Computed values

We ran PBE+U on MgEuPb intermetallic (Pnma) and found that its volume per atom is 30.4 Å3/atom. When a sheet of GeSSe is calculated with DFT (PBE) (remark: doubtful), the E_vac − E_VBM is 5.67 eV. When platinum iridium silicide (Pt3Ir5Si8) (Cm) is calculated with DFT (PBE), the density is 12.41 g/cm3, the mean NN distance is 2.414 Å, the a-axis length is 12.29 Å, the b-axis length is 7.014 Å, the lattice parameter c is 5.497 Å and the interaxial angle β in the conventional cell is 90.46 deg. We ran r2SCAN meta-GGA on hafnium zirconium nitride (HfZr2N3) (C2/m) (-3% uniaxial strain along [001], other dimensions held) and found that its density of states within about 0.4 eV of the Fermi energy is 0.301 states/eV per atom, its E_strain is 16.88 meV atom⁻¹ and its stress along the uniaxial loading direction (positive for tension) is -15.46 GPa. We ran DFT (PBE) on tantalum niobium oxide (TaNbO5) (Pm) (-2.25% uniaxial strain along [100], other dimensions held) (remark: doubtful) and found that its direction-averaged hole mass m_h (harmonic mean) is 2.186 m0. As measured, S (orthorhombic, Fddd) has a bulk modulus of 7.7 GPa. We ran DFT (PBE) on sulfur (P3_121) and found that its bulk modulus B_0 is 6 GPa. Measurements on NbRh3 (Pm-3m) find a = 3.865 Å (L1_2). When L12 NbRh3 is calculated with DFT (PBEsol), the density is 11.74 g/cm3, the mean NN distance is 2.718 Å, the a-axis length is 3.844 Å and the mean distance d_avg of the 12 nearest atoms from the Nb site is 2.718 Å. When MnPt (P4/mmm) is calculated with DFT (PBEsol) (remark: not the ground state), the min. optical phonon freq. at Γ (imag. as negative) is 181.6 cm^-1. When anatase (titanium dioxide) (+2% uniaxial strain along [001], other dimensions held) is calculated with PET-OMAD-S (machine-learned potential), the min. optical phonon freq. at Γ (imag. as negative) is 118.7 cm^-1. When cubic CsO4Cl (F-43m) (+1% uniaxial strain along [110]) is calculated with PBE+D3(BJ), the electron band mass is 0.57 m0. We ran r²SCAN+D3(BJ) on antiperovskite Ca3SnO (Pm-3m) (remark: doubtful: the gap is so narrow that the bands may be crossed or inverted) and found that its computed E_g (direct) is 0.122 eV. When CoPt2Si6 (P-3m1) is calculated with PET-OMat-S (machine-learned potential), the min. optical phonon freq. at Γ (imag. as negative) is 36.27 cm^-1. When strontium titanium lead oxide (Sr2TiPbO6) (I4/m) is calculated with PBE0, the computed E_gap is 3.65 eV. We ran MACE-MPA-0 (machine-learned potential) on MgAl2 intermetallic (Fd-3m) (+0.75% biaxial strain in the (001) plane) and found that its volume per atom is 18.9 Å3/atom. We ran DFT-LDA on Nb6BiSb (Pm-3) (remark: doubtful) and found that its density of states within about 0.2 eV of the Fermi energy is 0.444 states/eV per atom. We ran DFT (PBEsol) on anti-ThCr2Si2-type Gd2BiO2 and found that its volume per atom is 20.2 Å3/atom. We ran DFT (PBE) on MoIrSe2Te2 (P2/m) and found that its density is 8.595 g/cm3, its mean NN distance is 2.600 Å, its a-axis length is 5.355 Å, its b-axis length is 3.917 Å, its lattice parameter c is 6.468 Å and its interaxial angle β in the conventional cell is 92.99 deg. We ran DFT (PBE) on scandium lutetium oxide (ScLuO3) (P3m1) and found that its volume per atom is 12.2 Å3/atom. We ran PBE+U on sodium manganese hafnium fluoride (NaMnHfF7) (Cmcm) and found that its total magnetic moment per atom is 0.50 Bohr magnetons per atom. We ran Stillinger-Weber (force field) on ordered Cd0.25Hg0.25Zn0.5S (P3m1) (+2.4% biaxial strain in the (0001) plane) and found that its min. optical phonon freq. at Γ (imag. as negative) is 47.48 cm^-1. When sinoite (disilicon dinitride oxide) (-0.8% biaxial strain in the (001) plane) is calculated with PBEsol+D3(BJ), the E_strain is 1.295 meV atom⁻¹ and the direction-averaged in-plane stress σ_ip (positive for tension) is -2.194 GPa. Experiment gives In0.5Al0.5N (alloy, wurtzite, P63mc) an optical gap of 2.56 eV (film, sputtered on sapphire, degenerate n-type 10^20-10^21 cm-3, Burstein-Moss shifted). When ordered In0.5Al0.5N (P3m1) (-0.75% uniaxial strain along [0001]) is calculated with HSE06@PBE, the computed E_g (direct) is 2.145 eV. When a two-dimensional structure of Hf1 S2 Se2 Sn1 (+6% biaxial strain in its plane) is calculated with DFT (PBE) (remark: doubtful), the WF is 6.26 eV. We ran optB88-vdW on B2 cobalt aluminide (Pm-3m) (remark: without LO-TO splitting) and found that its top zone-centre optical mode is 324 cm^-1.